Simulation summary

At the RPBE + transition-state theory with a kT/h prefactor level, the •Si≡O3 defect near the interface of SiO2 on Si-strained Si0.5Ge0.5(001) (3.6 Å into the amorphous SiO2 from interface 2, total charge 0, reaction: Si• + H2O → Si-OH + H) (remark: one path at one site in one model; an end point may not be fully relaxed; the path dips below its start; not checked against measurements) shows a log10(k_f/s⁻¹) with zero-point energy correction at 125 °C of 8.2 and a log10(k_f/s⁻¹) with zero-point energy correction at 400 °C of 10.4.
At the HSE06 on r2SCAN geometries level, a Zn atom (bonded to 4 O; 3.52 Å from the defect) at an O vacancy holding one H (charge +1; as H on metal; the missing O was bonded to 2 In, 1 Ga and 1 Zn; nearest metals Ga at 2.0 Å, In at 2.0 Å, In at 2.5 Å, Zn at 2.8 Å and Zn at 3.5 Å) in low-density amorphous InGaZnO4 (4.75 g/cm³) (remark: such values missed their lab check; a learned potential made the glass) shows a ⁶⁷Zn NMR quadrupolar coupling parameter C_Q of -19.3 MHz.
According to DD-r2SCAN, La on Hf's site next to interstitial H in monoclinic HfO2 in P21/c (net spin 2 μB at charge +2 and 1 μB at charge +1) (remark: the same atoms are lower as another defect) has an offset ΔQ of the potential energy curve minima for charge states +2 and +1 of 3.51 amu^½ Å and a largest shift in atomic position between the relaxed +2 and +1 charge states of 0.16 angstrom.
According to harmonic transition-state theory on rev-vdW-DF2, the reaction CH* → C* + H* on Co/Si-terminated CoSi(100) (remark: this method missed its lab check on barriers; the surface itself rearranges) has a lg(k_rev/s⁻¹) at 300 °C, site-normalised, unit coverages of 7.0.
At the transition-state theory on r2SCAN+rVV10 level, the reaction C3H9OSi* + H2 → C3H10OSi + H* at a full inhibitor layer of (dimethylamino)trimethylsilane (bound by SiMe3(NMe2) + H* → SiC3H9* + C2H7N; 3.4 per nm²) on a-TiO2 (4.1 OH/nm²) (surface cell area 1.46 nm², p = 10 Pa) (remark: this method missed its lab check on layers' densities and losses; one patch of a glass that a learned potential made) shows an E_a(from adsorbed state, 250 °C) in the Arrhenius rate law of 1.66 eV, a log₁₀ of the Arrhenius prefactor for the surface reaction starting from the adsorbed state, in s⁻¹, at 250 °C of 10.9, a log10 of the rate constant from the adsorbed state in s⁻¹ at 250 °C of -5.2, an E_a for desorption of the gaseous product (Arrhenius, 250 °C) of 0.52 eV, a log10(ν_des / s⁻¹) of the gaseous product at 250 °C of 18.0 and a log10 k in s⁻¹ for the product desorption step at 250 °C of 13.0.
At the DFT-PBEsol level, θ-CuAl2 (101)[010] symmetric tilt grain boundary containing interstitial C (1 solute atom per 0.92 nm²) (remark: not checked against measurements; a lower structure of the clean boundary exists) shows a segregation energy at the most stable site, relative to an interstitial site in bulk CuAl2 (negative = favourable) of -0.63 eV.
At the PBEsol on HSE06 geometries level, C_i-Au_Si in diamond cubic Si (charge 0, spin 3/2, about Cs symmetry, nucleus: C with 3 Si at 1.81 to 1.83 Å, part of the defect and with the most spin) (remark: a state with opposed spins is lower; the ground state is unsure; not a gapped ground state in this method) shows a carbon-13 contact hyperfine coupling of 11.5 MHz, a dipolar ¹³C hyperfine coupling constant T (A∥ = a_iso + 2T) of 12.1 MHz and an atomic spin population (Voronoi partitioning) of 0.441 electrons.
At the transition-state theory on r2SCAN+rVV10 level, the reaction Hf(MeCp)2Me(OMe) → Hf(MeCp)2(OMe)* + Me* (Hf(MeCp)2Me(OMe) = methoxo(methyl)bis(methylcyclopentadienyl)hafnium) at a full inhibitor layer of butylphosphonic acid (bound by BuPO3H2 → PC4H10O3* + ½ H2; 5.4 per nm²) on pristine W(110) (surface cell area 1.48 nm², p = 10 Pa) (remark: not checked against measurements; a surface atom is drawn up, over an unknown barrier; from a constrained structure, not a true saddle; its electronic state is in doubt; the final products' energy is unknown; the inhibitors move aside, over an unknown barrier; with estimated vibrations) shows a log10 of the net turnover frequency in s⁻¹ at 150 °C, neglecting competing reactions of -139.7, a log10 of the net turnover frequency in s⁻¹ at 250 °C, neglecting competing reactions of -114.0 and a log10 of the net turnover frequency in s⁻¹ at 350 °C, neglecting competing reactions of -96.5.
At the r2SCAN+rVV10 level, a free-standing (010) film of 10 cation layers cut from θ (C2/m) Al2O3 (indexed on a 11.8 × 2.9 × 5.6 Å cell, bare) (remark: not checked against measurements) shows a ⟨d_M–O⟩ for surface μ_2-O of 1.70 angstrom, an average q_Bader of surface O bound to 2 cations of -1.63 e, a ⟨d_M–O⟩ for surface μ_3-O of 1.85 angstrom, an average q_Bader of surface O bound to 3 cations of -1.66 e, a ⟨d_M–O⟩ for surface μ_4-O of 1.97 angstrom and an average q_Bader of surface O bound to 4 cations of -1.70 e.
According to HSE06 ΔSCF on r2SCAN+rVV10 geometries, a Mg atom (bonded to 3 O of the surface) of the adsorbed product of the step O-H* + O-Mg(C5H5)* → (O)2Mg* + CpH (earlier: MgCp2 binds at O-H and loses Cp as CpH) on hydroxylated MgO(111), with 13.1 bridging OH per nm² (coverage 1.09 per nm²) (remark: not checked against measurements; the product may have lower forms) has a core-level Mg 2p3/2 binding-energy shift (relative to Mg bonded to 10 C in gaseous MgCp2) of -3.29 eV.
At the hybrid DFT (HSE06) level, Vac_Si-Vac_C in 4H-SiC (4H stacking, Q = 0 e, electron spin 1, lattice positions Si (hexagonal) and C (quasi-cubic), symmetry ≈ Cs) (remark: the ground state is unsure) shows a total carbon spin population of 1.89 electrons and a total silicon spin population of 0.11 electrons.
According to scalar-relativistic PBE0, the C–Zr pair (neutral atoms, isolated) (head-on approach along the lowest potential curve found, at the stated c.m. energy) (remark: not checked against measurements) has a minimum interatomic separation R_min in a collision at 1 eV of 1.319 angstrom, a minimum interatomic separation R_min in a collision at 3 eV of 1.275 angstrom, a minimum interatomic separation R_min in a collision at 10 eV of 1.173 angstrom, a minimum interatomic separation R_min in a collision at 30 eV of 1.023 angstrom, a minimum interatomic separation R_min in a collision at 100 eV of 0.812 angstrom and a minimum interatomic separation R_min in a collision at 300 eV of 0.604 angstrom.
At the r2SCAN+rVV10 level, the reaction SiH3(NiPr2) → SiH2(NiPr2)* + H* (SiH3(NiPr2) = (diisopropylamino)silane) at a full inhibitor layer of butanethiol (bound by BuSH → C4H9S* + ½ H2; 6.1 per nm²) on pristine Cu(111) (1.48 nm² of surface per supercell) (remark: not checked against measurements; a surface atom is drawn up, over an unknown barrier; from a constrained structure, not a true saddle) shows an apparent barrier (transition state vs. separated reactants) of 3.25 eV and a ΔE‡ (from the adsorbed state) of 3.61 eV.
At the DFT-PBEsol level, tetragonal (P42/nmc) ZrO2 with Ce on 6.25% of the cation sites (clamped to the polar phase's (001) plane at -2% biaxial strain, in its own lowest orientation, one quasi-random Zr30Ce2O64 cell) (remark: not checked against measurements) shows a one third of the trace of the optical dielectric tensor of 5.76.
At the PBEsol on HSE06 geometries level, the mean line of the regular In atoms inside the bixbyite In2O3 in a stack of amorphous Al2O3 on bixbyite In2O3(001) (remark: one small model of the interface) shows a standard deviation of per-atom In 3d shifts in the initial-state approximation of 0.08 eV.
According to B3LYP-D4/C-PCM, the fourth transition state in the aqueous cleavage of the Si-O bond of Si(OH)F2-OSiH3 (a cluster model of SiO2) by F⁻ (3 further explicit waters, etchant at 1 mol/L, associative path; at this point: Si-O breaks) has a length of the Si–O bond to the leaving group of 2.345 angstrom and an imaginary frequency magnitude of 78 cm-1.